Computed values

When a Zn atom (neighbours O at 1.93, 1.93 and 2.06 Å; H at 1.74 Å; nearest metal Zn at 2.76 Å; 1.74 Å from the defect) at interstitial H (charge -1; as H on metal; nearest metals Zn at 1.7 Å, Zn at 1.8 Å, Zn at 2.3 Å, Zn at 2.4 Å and Zn at 2.7 Å) in amorphous Ga-Zn-O with Ga:Zn = 1:1 is calculated with r²SCAN (remark: not checked against measurements; a learned potential made the glass; usually not the lowest form at this charge; includes a lasting rearrangement of the glass; without the cell's charged background, about 0.2 eV higher per unit of positive charge; with the core hole its sign may differ), the initial-state Zn 1s core-level binding energy shift relative to the Zn average in the defect-free film is 0.35 eV and the initial-state zinc 1s core-electron binding energy minus that of the same atom without the defect is 0.10 eV.
We ran r²SCAN on a Zn atom (bonded to 4 O at 1.97 to 2.07 Å) in non-crystalline In–Ga–Zn oxide with [In]:[Ga]:[Zn] = 1:4:1 (defect-free, quenched sample 3) (remark: such values missed their lab check; a learned potential made the glass) and found that its C_Q (e²qQ/h) of ⁶⁷Zn is -10.9 MHz and its electric-field-gradient (EFG) asymmetry η is 0.61.
We ran transition-state theory on RPBE with r2SCAN+rVV10's prefactor on a single Fe adatom at a close-packed step of Ag(100) (remark: the same calculation in r2SCAN+rVV10 missed its lab check on barriers; the adatom is metastable, as it's lower once it enters or rearranges the surface) and found that its Γ_edge per path for hops along the step foot at 25 °C is 9.7e+06 s⁻¹, its Γ_edge per path for hops along the step foot at 100 °C is 1.2e+08 s⁻¹, its Γ_edge per path for hops along the step foot at 250 °C is 2.3e+09 s⁻¹ and its Γ_edge per path for hops along the step foot at 400 °C is 1.2e+10 s⁻¹.
We ran HSE06 on r2SCAN geometries on a Zn atom (bonded to 4 O; 2.86 Å from the defect) at an O vacancy (charge 0; the missing O was bonded to 4 Zn; nearest metals Zn at 1.6 Å, Zn at 1.8 Å, Zn at 1.8 Å, Zn at 2.9 Å and Zn at 3.1 Å) in non-crystalline In–Ga–Zn oxide with [In]:[Ga]:[Zn] = 1:3:6 (remark: such values missed their lab check; a learned potential made the glass) and found that its C_Q (e²qQ/h) of ⁶⁷Zn is 30.6 MHz.
When the etch step (*Ge)GeH2F + HCl(g) → *GeH + GeH2ClF(g) (HCl breaking the last Ge-Ge back bond) on H-Ge(111) surface with each top Ge atom singly terminated (1.25 nm² cell) is calculated with RPBE//r2SCAN+rVV10 (remark: not checked against measurements), the adsorption energy ΔE_ads of the unreacted species (more negative = more strongly bound) is -0.06 eV, the ΔE_rxn with reactants and products at infinite separation is -0.34 eV, the reaction energy before product desorption (relative to isolated reactants) is -0.19 eV and the desorption energy of the gas-phase product is -0.15 eV.
When the lanthanum-lanthanum pair (La_Hf–La_Hf) in zircon-type HfSiO4 (charge 0, spin 1, about C1 symmetry, nucleus: O with 1 Si at 1.65 Å and 2 Hf at 2.17 to 2.29 Å, 2.26 Å from the atom with the most spin) is calculated with DD-PBE0 on HSE06 geometries (remark: the defect's images may have set the spin's place), the isotropic hyperfine interaction with the oxygen-17 nucleus is -26.2 MHz, the ¹⁷O anisotropic HFCC A_aniso (A∥ = A_iso + 2A_aniso) is -26.8 MHz, the nuclear quadrupole coupling constant of ¹⁷O is 3.96 MHz and the local spin population from Voronoi analysis is 0.318 electrons.
We ran HSE on the hafnium-hafnium pair (Hf_La–Hf_La) in hexagonal La2O3 [P-3m1] (charge -1, spin 1/2, about C1 symmetry, nucleus: La with 7 O at 2.29 to 2.66 Å, 6.62 Å from the atom with the most spin) (remark: this charge is never the stable one; the cell is far too small for this state; the isotropic part lacks core polarization) and found that its ¹³⁹La isotropic hyperfine coupling constant is 22.6 MHz and its anisotropic ¹³⁹La hyperfine coupling constant b (A∥ = a + 2b) is -0.43 MHz.
We ran RPBE//r2SCAN+rVV10 on the etch step *GaBr + HBr(g) → *GaBr-Br + H (on 1 N), where Br is shared with Ga (HBr splitting its H-Br bond; once the site has reacted with 1 HBr) on bare GaN(10-10) (0.99 nm² cell) (remark: not checked against measurements; a barrierless path may exist; the molecule first splits at other atoms; the product isn't quite the equation's; the saddle may be that of another motion) and found that its reverse barrier from an intermediate is 2.27 eV.
We ran HSE06 ΔSCF on r2SCAN+rVV10 geometries on an F atom (bonded to W; one of 6 alike) of intact adsorbed WF6 on hydroxylated MgO(111) surface with 13.1 bridging OH groups per nm² (coverage 1.09 per nm²) (remark: its lab check passed, but had no case like this; at best metastable, as a reacted form is lower; a bond of the surface opens; less sure, as electrons probably drifted into a level that the hole pulls down) and found that its F 1s core ionization energy (relative to the vacuum level of the surface with no adsorbate, calibrated using one experimental peak) is 687.22 eV.
We ran r²SCAN on a Ga atom (bonded to 4 O at 1.82 to 1.95 Å) in amorphous In-Ga-O with In:Ga = 1:5 (defect-free, quenched sample 4) (remark: such values missed their lab check; a learned potential made the glass) and found that its ⁷¹Ga C_Q is 26.8 MHz and its electric-field-gradient (EFG) asymmetry η is 0.62.
We ran DD-r2SCAN on the hydrogen-silicon pair (H_i–Si_Al) in alpha-Al2O3 (net spin 1 μB at charge +1 and 0 μB at charge 0, in a metastable form at charge 0) (remark: one charge is never the lowest (negative U); such barriers missed their lab check, and real ones can be far lower) and found that its classical electron trapping barrier from configuration-coordinate potential energy curves, defect charge +1 before capture is 0.50 eV, its Marcus-theory energy barrier to electron capture, initial charge +1 is 0.33 eV, its classical hole capture barrier at charge 0 from the configuration coordinate diagram is 1.09 eV and its hole capture barrier from Marcus theory (initial charge state 0) is 0.86 eV.
When the thermal ALD cycle MoO2Cl2 / purge / H2 / purge for Mo on Mo(111) (doses: 10 Pa for 2 s then 100 Pa for 10 s, with 5 s purges) is calculated with a mean-field microkinetic model on RPBE//rev-vdW-DF2 (worse than guessing on published processes) (remark: this model missed its lab check; a real surface may go on oxidising; no growth of Mo; that may be false, as this functional puts deposition too far uphill), the net GPC (Mo, 300 °C) is 0.085 atoms/nm² and the net GPC (Mo, 400 °C) is 0.050 atoms/nm².
We ran HSE06 ΔSCF on r2SCAN geometries on the oxygen-niobium pair (O_i–Nb_Zr) in monoclinic ZrO2 [P21/c] (charge -1, atom: Nb with 8 O at 1.94 to 2.48 Å, part of the defect) (remark: such values missed their lab check, which had only other elements) and found that its ΔEB(Nb 3d) relative to Nb_Zr (q = +1) is -0.76 eV.
We ran HSE on cobalt on the titanium site in tetragonal TiSrO3 [I4/mcm] (net spin 2 μB at charge +1 and 1 μB at charge 0) (remark: the same atoms are lower as another defect; the spin is unsure; depends on the cell's size; may include a distortion of the host itself) and found that its ΔQ in the one-dimensional configuration coordinate diagram (+1/0) is 2.16 amu^½ Å and its max. atomic displacement, +1/0 is 0.16 Å.
We ran PBEsol on rescaled r2SCAN geometries on a suspended 1.17 nm diameter [100]-oriented nanowire of AlOs [Pm-3m] (24 atoms per repeat, as Al12Os12, 300 K, current along the wire) (remark: not checked against measurements; functionals differ widely on its moments) and found that its ballistic Landauer conductance is 12.1 G₀, its ballistic conductance per unit cross-sectional area is 0.868 ×10¹⁵ S/m², its ballistic conductance per area normalized to the bulk value is 0.686 and its conductivity normalised by its bulk value at the same constant τ is 0.390.
We ran r²SCAN on a Ga atom (bonded to 5 O; 4.00 Å from the defect) at an O vacancy (charge +2; the missing O was bonded to 3 Ga; nearest metals Ga at 1.9 Å, Ga at 2.2 Å, Ga at 2.9 Å, Ga at 3.0 Å and Ga at 3.2 Å) in amorphous form of Ga2O3 (remark: not checked against measurements; a learned potential made the glass; includes a lasting rearrangement of the glass; without the cell's charged background, about 0.2 eV higher per unit of positive charge; with the core hole its sign may differ) and found that its initial-state Ga 1s core-level binding energy shift relative to the Ga average in the defect-free film is 0.18 eV and its initial-state gallium 1s core-electron binding energy minus that of the same atom without the defect is 0.01 eV.